First-principles data

Ca2RuH6 [Fm-3m] by r2SCAN -> reaction energy for H2 evolution 2.14 eV per molecule, mass loss as H2 in the first decomposition step 3.23 %
KGeH2 [P1] by r2SCAN (remark: the crystal is unstable) -> reaction energy for H2 evolution 0.10 eV per molecule
CaNiH3 [Pm-3m] by r2SCAN -> reaction energy for H2 evolution 1.14 eV per molecule, mass loss as H2 in the first decomposition step 0.99 %
NaMgRhH6 [F-43m] by r2SCAN -> reaction energy for H2 evolution 0.53 eV per molecule, mass loss as H2 in the first decomposition step 1.29 %
Rb2LiMnH6 [P-3m1] by r2SCAN -> reaction energy for H2 evolution 0.61 eV per molecule, mass loss as H2 in the first decomposition step 1.27 %
Sr2RuH6 [Fm-3m] by r2SCAN -> reaction energy for H2 evolution 2.10 eV per molecule, mass loss as H2 in the first decomposition step 2.14 %
Sr2MgH6 [P-3m1] by r2SCAN (remark: the crystal is unstable) -> reaction energy for H2 evolution 0.90 eV per molecule
Rb2LiRuH6 [P-3m1] by r2SCAN (remark: the crystal is unstable) -> reaction energy for H2 evolution 0.46 eV per molecule
Na2H(BH4) [R3m] by r2SCAN (remark: the crystal is unstable) -> reaction energy for H2 evolution 0.58 eV per molecule
K4Mg3H10 [I4/mmm] by r2SCAN+rVV10 -> reaction energy for H2 evolution 1.22 eV per molecule
Mg2Ni2H5 [P4/mmm] by r2SCAN (remark: the crystal is unstable) -> reaction energy for H2 evolution -2.04 eV per molecule
SrMgH4 [Cmc21] by r2SCAN -> reaction energy for H2 evolution 0.94 eV per molecule, mass loss as H2 in the first decomposition step 1.74 %
sodium tetrahydroborate [Pnma] by r2SCAN -> reaction energy for H2 evolution 0.95 eV per molecule, mass loss as H2 in the first decomposition step 5.77 %